Computed values

RPBE gives O at the Σ27 (115)[1-10] symmetric tilt grain boundary in fcc Cu (1.0 solute atoms per nm²) (remark: the same calculation in r2SCAN missed its lab check; may depend on the cell's size) a segregation energy at the most stable site, relative to the most stable site in bulk Cu (negative = bound) of -0.67 eV.